rev-vdW-DF2 predicts that MoReSe4 (molybdenum rhenium selenide) (P-6m2) (P = 1.5 GPa) has a (V − V_0)/V_0 of -3.401 %.
r2SCAN+D3(BJ) predicts that Zr2Sn2S7Se (P3m1) (at 1 GPa) has a (V − V_0)/V_0 of -3.014 %.
rev-vdW-DF2 predicts that ZnCu2SnO4 (zinc copper tin oxide) (P4mm) (P = 4.5 GPa) has a (V − V_0)/V_0 of -11.20 %.
PBE predicts that GeSi5 (P3m1) (P = 4 GPa) has a (V − V_0)/V_0 of -4.225 %.
PBE predicts that MoSi2-type TaNi2 (P = 6 GPa) has a (V − V_0)/V_0 of -2.601 %.
PBE predicts that RhNiAl2 (P4/mmm) (at 3 GPa) has a (V − V_0)/V_0 of -1.635 %.
r2SCAN predicts that Hf2Nb3N5 (hafnium niobium nitride) (R-3m) (P = 10 GPa) has a (V − V_0)/V_0 of -3.078 %.
r2SCAN predicts that Na3As-type Na3Sb (P = 0.5 GPa) has a (V − V_0)/V_0 of -2.407 %.